## Nd3MnAlS7 (P63)
r2SCAN and HSE06 results
largest shear thickness coupling k2: 15.6 %
largest clamped film e31f: 1.16 C/m²
largest harvesting figure: 6.8 GPa

## beta-mercury tetraborate
r2SCAN meta-GGA results
remark: signs depend on the cell's orientation
Pockels coefficient (r13): 4.48 pm/V
Pockels coefficient (r23): 4.12 pm/V
Pockels coefficient (r33): 3.30 pm/V
Pockels coefficient (r42): 3.20 pm/V
Pockels coefficient (r51): 1.99 pm/V

## CuAl₂Cr₃S₈ (No. 160), for T = 600 K
r2SCAN meta-GGA results
median free path (heat carriers): 86 nm
median speed (heat carriers): 3.6 km/s
median lifetime (heat carriers): 24 ps

## Hf₃Zn₃N (No. 227), for T = 300 K
r2SCAN meta-GGA results
frequency below which heat is carried (50%): 50 cm-1
frequency below which heat is carried (90%): 140 cm-1

## Li₄Ba₃Sn₈ (No. 12), electrons
r2SCAN + spin-orbit coupling results
remark: The undoped crystal's own electrons and holes change the coefficient by 10 μV/K or more up to 10²⁰ per cm³ at 300 K, up to 10²¹ at 600 K and up to 10²¹ at 900 K, and the second set's often at heavier doping and lower temperature too. Those values hang on the overlap, and on giving electrons and holes the same relaxation time. r2SCAN can close a real gap. HSE06 gives these bands no gap
Seebeck coefficient at 600 K (doping 1e+18 per cm³): -45 μV/K
Seebeck coefficient at 600 K (doping 1e+19 per cm³): -45 μV/K
Seebeck coefficient at 600 K (doping 1e+20 per cm³): -46 μV/K
Seebeck coefficient at 600 K (doping 1e+21 per cm³): -25 μV/K

## Ca₂YMoO₆ (No. 14)
r2SCAN+U and HSE06 results
strongest infrared line: 545 cm-1
strongest infrared line's intensity: 1270 km/mol
total infrared intensity: 12136 km/mol
highest polar longitudinal frequency: 753 cm-1

## Al2SbAs (P-4m2)
r2SCAN + spin-orbit coupling results
remark: The undoped crystal's own electrons and holes change the coefficient by 10 μV/K or more up to 10¹⁸ per cm³ at 900 K, and the second set's often at heavier doping and lower temperature too. Those values hang on the gap, and on giving electrons and holes the same relaxation time. r2SCAN usually makes a gap too narrow. HSE06 gives these bands a gap of 1.14 eV
undoped conductivity over relaxation time (600 K): 0.00036 ×10¹⁸ per Ω m s
undoped conductivity over relaxation time (900 K): 0.014 ×10¹⁸ per Ω m s

## Sr₂Ti₇O₁₆ (No. 148), electrons
r2SCAN + spin-orbit coupling results
remark: The electrons are so heavy that they may hop rather than move in bands, which the calculation assumes
Seebeck coefficient at 300 K (doping 1e+18 per cm³): -819 μV/K
Seebeck coefficient at 300 K (doping 1e+19 per cm³): -621 μV/K
Seebeck coefficient at 300 K (doping 1e+20 per cm³): -423 μV/K
Seebeck coefficient at 300 K (doping 1e+21 per cm³): -225 μV/K

## B2 HfRu (Pm-3m)
r2SCAN meta-GGA results
plasma energy: 4.2 eV
root mean square Fermi speed: 0.82 ×10⁶ m/s
states of both spins at Fermi level: 0.17 per eV per atom
electron phonon coupling lambda: 0.11
transport electron phonon coupling: 0.10
phonon energy below which half of the transport coupling lies: 21 meV

## CsSmCdSe₃ (No. 63)
r2SCAN+rVV10 results
rms displacement along one axis at 298 K (Cs): 0.158 Å
rms displacement along one axis at 298 K (Sm): 0.106 Å
rms displacement along one axis at 298 K (Cd): 0.122 Å
rms displacement along one axis at 298 K (Se): 0.110 Å

## CaYCuSeS2 (Cmcm)
r2SCAN meta-GGA results
electronic permittivity: 6.32
ionic permittivity: 8.78
refractive index: 2.51
birefringence: 0.174
reflectance below the gap: 0.186
electronic polarisability: 20.1 Å³ per formula unit

## MgCdS2 (P3m1)
r2SCAN meta-GGA results
mean phonon frequency (Mg): 251 cm-1
mean phonon frequency (Cd): 100 cm-1
mean phonon frequency (S): 242 cm-1